DFT results

Task: estimate the TASK on r²SCAN+rVV10 geometries result for 2H-WS2:As (P63/mmc, [As] = 3.7×10²⁰ cm⁻³, 1% of S sites) (bulk layered crystal, periodic array of neutral dopants, at the undoped r2SCAN+rVV10 lattice, no spin-orbit coupling) (remark: not checked against measurements).
Answer: ratio of doped to pristine band group velocity at the Fermi level, with supercell folding corrected for 0.98, fraction of spectral weight remaining in the unfolded band at the Fermi surface (FS) 90 %, As contribution to the band at the Fermi level 1.9 % and projection of the pristine host band onto the atom the dopant replaces, at the Fermi surface 0.3 %

Task: estimate the PBEsol result for the asymmetric 40.5° grain boundary (5 -14 3)/(-5 -13 6) (Σ23) in CsCl-type ScAl (remark: not checked against measurements; may depend on the cell's size).
Answer: grain boundary energy per unit area 0.77 J/m2

Task: estimate the DD-r²SCAN result for the B vacancy in c-boron nitride (in its lowest form at each charge) (remark: not checked against measurements).
Answer: lowest principal value of the force dipole tensor at defect charge q = -1, Fermi level at the top of the valence band (positive when it dilates the crystal) 1.4 eV, median eigenvalue of P_ij for q = -1 and E_F = E_v (positive = lattice expansion) 1.9 eV and P_max(q = -1, E_F = E_VBM), largest eigenvalue of the elastic dipole tensor (positive = expansion) 10.0 eV

Q: What does CCSD(T)//ωB97X-D3(BJ) give for gaseous BiI2 (name: bismuth diiodide) (remark: not checked against measurements; probably a little low, as the bonds to iodine come out too short)?
A: The EA_v is 2.12 eV and the vertical detachment energy of the anion is 3.41 eV.

Q: What does ωB97M(2)//PBE0-D3(BJ) give for the gas-phase reaction YCp2Br → YCp2 + Br (remark: not checked against measurements)?
A: The BDE at 298 K is 472.0 kJ mol⁻¹.

Q: What does r2SCAN give for In-site Ga with added H close to the a-HfO2/a-In2O3 interface (3.1 Å into the amorphous In2O3 from interface 1) (remark: one site in one model; the glass itself may hold the carrier; the same calculation in HSE06 missed its lab check)?
A: The ε(+3/+1) − E_VBM, a-In2O3 is 0.59 eV.

Q: What does rev-vdW-DF2 give for the band of the symmetric C-H stretch of CH3 bonded to Si (one mode per cell) at the reacting site after the step O-H* + SiMe2(NMe2)2 → O-SiMe(NMe2)2* + CH4 on α-cristobalite SiO2(101) with 4.9 single silanols per nm² (1.6 nm² cell) (remark: not checked against measurements; the product may have lower forms)?
A: The infrared intensity per cell for polarization perpendicular to the surface is 1.0 km/mol.

Q: What does r²SCAN+rVV10 give for ClF3 adsorbed on bare β-Ga2O3(010) (coverage 0.73 per nm², intact) (remark: not checked against measurements; the surface is metastable, as it has a lower form; at best metastable, as a reacted form is lower in r2SCAN+rVV10)?
A: The binding energy to the surface (negative if bound) is -1.34 eV.